Simulation summary

InZrHfMg (space group P2/m, no. 10) by HISS -> theoretical band gap 0.00 eV
Cd2Pb2SnS5 (space group R3m), on the lattice of Mg2Pb2SnS5 by HSE06 -> theoretical band gap 0.88 eV
SrSnSe2 (space group R-3m) by LDA -> theoretical band gap 0.96 eV
CoWN2 (space group P63mc) by HSE06 (remark: not the ground state) -> theoretical band gap 0.00 eV
Zn₂BeMgSe₄ (space group R3m, no. 160) by HSE06 -> theoretical band gap 2.90 eV
SnZrHfN (space group P-6m2, no. 187) by BLYP -> theoretical band gap 0.00 eV
Al3NPAs (space group Imm2), at 2.5 GPa by r2SCAN -> theoretical band gap 0.91 eV
ordered Ga₀.₂₅Al₀.₇₅Sb (space group P-43m, no. 215) by HSE06 -> theoretical band gap 1.08 eV
HfMoB4 (space group Immm) by r2SCAN+D3(BJ)-ATM+SOC -> theoretical band gap 0.00 eV
SrAg5 (space group F-43m), at 0.5 GPa by HSE06 -> theoretical band gap 0.00 eV
Pb₄SrSeS₄ (space group Imm2, no. 44) by HSE06 -> theoretical band gap 1.46 eV
ordered In₂S₀.₅Se₁.₅Te (space group R3m, no. 160), on the lattice of Sb4SSe3Te2 by EV93 -> theoretical band gap 0.00 eV